Calculated properties

With DFT (PBE), we obtain for the neutral carbon vacancy (next to 3 Mo and 3 W) in W2MoC3 (space group No. 187) (24-atom supercell, referenced to the pure elements) a formation energy E_f of 2.60 eV.
Calculations on neutral antisite gallium on the phosphorus sublattice in ordered In0.5Ga0.5P (space group No. 166) (28-atom supercell, referenced to the pure elements) with r2SCAN+D3(BJ) yield a formation energy E_f of 0.03 eV.
Calculations on the neutral zinc vacancy in spinel zinc orthostannate (space group No. 227) (28-atom supercell, referenced to the pure elements) with DFT (PBEsol) yield a formation energy E_f of 5.65 eV.
Calculations on a neutral Se-on-S antisite (site 3 of 3) in In4S5Se (space group C2) (40-atom cell, from the pure elements) with r2SCAN meta-GGA yield a formation energy E_f of 0.26 eV.
With PET-OMat-S (machine-learned potential), we obtain for the neutral zinc vacancy (site 2 of 2) in MgZn2O3 (space group No. 4) (24-atom supercell, referenced to the pure elements) a formation energy E_f of 5.51 eV.
With PW91, we obtain for a neutral boron interstitial in Li11Mg (space group No. 187) (supercell of 48 atoms, under lithium-rich conditions) (remark: doubtful: it includes the strain energy of another functional's geometry) a formation energy E_f of 1.47 eV.
Calculations on a neutral W-on-Mo antisite in a sheet of WMoS4 (36-atom cell, from the pure elements) with r2SCAN meta-GGA yield a formation energy E_f of 0.22 eV.
With r2SCAN meta-GGA, we obtain for a neutral As vacancy (site 6 of 7) in Ga4Al3As7 (space group R3m) (56-atom cell, from the pure elements) a formation energy E_f of 4.32 eV.
Calculations on a neutral Al vacancy (site 1 of 2) in ZnAl2Se4 (space group I-4) (35-atom cell, from the pure elements) with SevenNet-l3i5+D3(BJ) (machine-learned potential) (remark: doubtful) yield a formation energy E_f of 3.90 eV.
With RPBE, we obtain for neutral antisite iridium on the lithium sublattice (site 1 of 2) in Li2IrReO6 (space group No. 146) (40-atom supercell, referenced to the pure elements) (remark: doubtful: it includes the strain energy of another functional's geometry) a formation energy E_f of 5.77 eV.
With MACE-MPA-0 (machine-learned potential), we obtain for a neutral O interstitial in GeSiO4 (space group P-421m) (24-atom cell, from the pure elements) a formation energy E_f of 4.44 eV.
With SevenNet-0 (machine-learned potential), we obtain for the neutral copper vacancy in RhCuAl4 (space group No. 97) (24-atom supercell, referenced to the pure elements) a formation energy E_f of 0.43 eV.